Computed values

Calculations on a neutral missing As atom (v(As)) in InAl₃As₂Sb₂ in Cmm2 (vs. pure elements, 32 atoms/cell) with PBEsol yield a formation energy E_f of 3.08 eV. Calculations on the (010) facet of FeNi₅ in Cmmm (15.6-Å-thick slab) with HSEsol (remark: doubtful) yield a spin polarisation near the Fermi level of -35.80 %. Calculations on the (001) surface of MgV5Ru6 in Immm (6.3 Å film) with MACE-MPA-0 (machine-learned potential) yield a surface formation energy of 2.55 J/m2. Calculations on the (101) facet of TiNb₂Ga₄ in I4/mmm (8.4-Å-thick slab) with HSE06 yield a computed electronic band gap of 0.00 eV. With DD-r²SCANH, we obtain for a neutral missing I atom (v(I)) (site 2 of 3) in CsBe₂I₅ in C2 (32 atoms per supercell) (remark: doubtful) a computed maximum gap around the Fermi energy of 2.941 eV. With r²SCAN+rVV10, we obtain for the (101) surface of W3MoCr2 in P4/mmm (11.6 Å film) a work function of 4.28 eV. Calculations on Zn₂SnGeO₆ in R3 with rigid-ion Morse (force field) yield a GH of 108.9 GPa, an E_VRH of 278.4 GPa, a maximum phonon frequency at Γ (simulation cell) of 841.9 cm-1, an excess enthalpy over a mechanical mixture of R3c ZnSnO₃ and R3c ZnGeO₃ of 5.335 meV atom⁻¹, a polycrystalline Poisson's ratio ν (Hill average) of 0.279 and a longitudinal acoustic velocity (polycrystalline average) of 7.227 km/s. Calculations on Ni substituting for Zr in Zr2Si in I4/mcm (1 in 16) with optB88-vdW yield a D(E) averaged from about 0.4 eV below to about 0.4 eV above EF of 0.703 states/eV per atom.